DFT results

Formula; Space group; Case; Theory; Result
niobium disulfide (NbS2); P4_2/mnm, No. 136; -; MS1; density of states within about 0.4 eV of the Fermi level 0.528 states/eV per atom
Zr3TiAs4; P3m1, No. 156; (11-20) face, 3.7 Å film; GGA-PBEsol; surface energy 1.26 J/m²
Sc2TaNbGe2; P-4m2, No. 115; -; r²SCAN+SOC; density of states within about 0.2 eV of the Fermi level 0.917 states/eV per atom
Ti4Ir3; -; (10-10) film, about 13 Å thick, with Zr for the outermost Ti; GGA-PBEsol; calculated band gap 0.00 eV